First-principles data

At the RPBE ΔSCF on r2SCAN+rVV10 geometries level, an N atom (bonded to 2 C and Hf, and to Ta of the surface; one of 2 alike) of intact adsorbed HfCp(NMe2)3 on uncovered (110) face of tantalum (adsorbed at a surface density of 0.81 × 10¹⁴ per cm²) (remark: not checked against measurements; partly dissociated, with a bond stretched by over 18%) shows a core-level N 1s binding-energy shift (relative to N bonded to 2 C and Hf in gaseous HfCp(NMe2)3, a mean over 3 such atoms, after adding the adsorbate-free surface's work function) of 0.57 eV.
At the DD-PBE0 on HSE06 geometries level, Hg on the Si site in 4H-silicon carbide (4H polytype, charge 0, spin 1, on the hexagonal site of Si, about Cs symmetry, nucleus: C with 3 Si at 1.84 to 1.85 Å and 1 Hg at 2.21 Å, with the most spin) shows an isotropic ¹³C hyperfine coupling a of 14.9 MHz, an axial ¹³C hyperfine coupling b (A∥ = a + 2b) of 18.2 MHz and a net spin on the atom (in its Voronoi cell) of 0.395 electrons.
According to HSE06 on r2SCAN geometries, a Zn atom (bonded to 5 O; 3.11 Å from the defect) at interstitial H (charge -1; as H on metal; nearest metals Zn at 1.6 Å, Zn at 1.8 Å, Zn at 3.1 Å, Zn at 3.2 Å and Ga at 3.3 Å) in amorphous Ga-Zn oxide (Ga:Zn = 1:5) (remark: such values missed their lab check; a learned potential made the glass; usually not the lowest form at this charge) has a quadrupole coupling C_Q of ⁶⁷Zn of -21.9 MHz.
At the LAK on r2SCAN geometries level, an O atom (bonded to 2 In and 1 Ga; 2.75 Å from the defect) at interstitial H (charge -1; as H on metal; nearest metals In at 1.7 Å, Zn at 2.2 Å, Ga at 3.0 Å, In at 3.1 Å and In at 3.5 Å) in amorphous InGaZnO_x (In/Ga/Zn molar ratio 10/1/1) (remark: such values missed their lab check; a learned potential made the glass; usually not the lowest form at this charge; includes a lasting rearrangement of the glass) shows a quadrupole coupling C_Q of ¹⁷O of 4.63 MHz.
At the DFT (r2SCAN) level, Ta impurity in hexagonal zirconium diboride (space group P6/mmm) (rich limits from the elemental reference phases or the onset of spontaneous vacancy formation, neglecting secondary compound phases) (remark: not checked against measurements; may not be converged with the cell's size; this route is in doubt) shows an equilibrium activation energy of diffusion as an interstitial, from its most stable site (Zr-rich) of 13.96 eV and an equilibrium activation energy of diffusion as an interstitial, from its most stable site (B-rich) of 17.16 eV.
At the hybrid DFT (HSE06) level, interstitial C near the interface of SiO2 on 4H-SiC(1-100) (1.0 Å into the amorphous SiO2 from interface 2, bonded to 1 C + 1 O at charge +2, bonded to 1 C + 1 O + 1 Si at charge -2) (remark: one site in one model; a metastable level; this method missed its lab check) shows a transition level above valence band of 4H-SiC (+2/+1) of 0.39 eV, a transition level below conduction band of 4H-SiC (+2/+1) of 2.75 eV, a transition level above valence band of amorphous SiO2 (+2/+1) of 2.86 eV and a transition level below conduction band of amorphous SiO2 (+2/+1) of 4.61 eV.
According to DFT-PBEsol, diffusion of the pair of substitutional Ta and a vacancy on Al sites along the Σ5 (210)[001] symmetric tilt grain boundary in L12 Al3Sc (remark: not checked against measurements) has a migration barrier (along [001]) of 0.85 eV, a migration barrier (along [1-20]) of 1.33 eV, a migration barrier in the easiest direction minus the bulk's of -0.65 eV and a migration barrier in the easiest direction minus the bulk's, plus the segregation energy of -1.89 eV.
At the rev-vdW-DF2//r2SCAN+rVV10 level, the ligand transfer Cl* + HI → I* + HCl, which hands I to a top Mg atom (originally bonded to 5 Cl) on MgCl2(10-14) slab (simulation cell with a 1.56 nm² cross-section parallel to the surface) (remark: not checked against measurements; includes a rearrangement after desorption) shows a desorption energy of the gaseous product of -0.17 eV.
According to ωB97M-V//ωB97X-D3(BJ), the gas-phase ligand-exchange reaction NbBr5 + SiH2Cl2 → NbHBr4 + SiHBrCl2 (remark: not checked against measurements) has an activation enthalpy at 298 K (from separated reactants, singlet path) of 59.9 kJ/mol.
At the DFT (r2SCAN) level, an O atom (bonded to 2 In, 1 Ga and 1 Zn; 2.78 Å from the defect) at an O vacancy (charge +2; the missing O was bonded to 3 In and 1 Ga; nearest metals In at 2.4 Å, In at 2.5 Å, In at 2.5 Å, Ga at 2.5 Å and Ga at 3.2 Å) in amorphous InGaZnO_x (In/Ga/Zn molar ratio 1/4/1) (remark: not checked against measurements; a learned potential made the glass; includes a lasting rearrangement of the glass; without the cell's charged background, about 0.2 eV higher per unit of positive charge; with the core hole its sign may differ) shows an initial-state O 1s binding-energy shift (relative to its element's mean in the defect-free film) of 0.15 eV and an initial-state O 1s binding-energy shift (relative to the same atom without the defect) of -0.07 eV.
At the r2SCAN-D4//ωB97X-D3(BJ) level, the gas-phase pre-insertion complex of SnCl2 and SiF2 leading to Sn(SiClF2)Cl (S = 0) (remark: not checked against measurements) shows an enthalpy at 298 K relative to the separated reactants of -52.1 kJ/mol.
According to DFT (r2SCAN), Zn on Al's site near the interface of amorphous Al2O3 on amorphous InGa3Zn2O8 (2.0 Å into the amorphous Al2O3 from interface 2, at a site bonded to 4 O) (remark: one site in one model; involves a charge at which the stack's own anions bond to each other; not converged with the cell's size; the same calculation in HSE06 missed its lab check) has an effective correlation energy U (charge 0) of 0.26 eV.